NiAgCu2Al6 [P3m1], (11-20) surface, 8.3 Å film by r²SCAN → density of states within about 0.2 eV of the Fermi level 0.234 states/eV per atom
Hf3ZrTiSe10, Cl substituting for Se (site 2 of 10) in a sheet, 1 in 20 by r2SCAN+D3(BJ)-ATM → work function 5.06 eV
HfZr3WC5 [R3m, no. 160], neutral vacancy on the carbon sublattice (site 4 of 5), 30 atoms per supercell by PBEsol → density of states within about 0.4 eV of the Fermi level 0.224 states/eV per atom
Ca6MoO8 [Fm-3m], neutral Mo interstitial, 30-atom cell, from the pure elements by GAM (remark: doubtful: it includes the strain energy of another functional's geometry) → formation energy 3.76 eV
Zr3Pd4 [R-3, no. 148], platinum substituting for palladium (site 2 of 3), 1 of 16 replaced by PBEsol+DMFT → largest lasting moment of a d shell in the paramagnet 0.024 μB, largest instantaneous moment of a d shell 0.812 μB
TiSn4S2Se8 [P3m1] by LDA → calculated gap between filled and empty levels 0.000 eV
SrNiGe2 [Cmmm], (100) surface, 4.1 Å film by WC → density of states within about 0.2 eV of the Fermi level 0.621 states/eV per atom
ordered NbAs0.125P0.875 [Amm2, no. 38], lead substituting for phosphorus (site 4 of 5), 1 of 14 replaced by HSE06 → density of states within about 0.4 eV of the Fermi level 0.232 states/eV per atom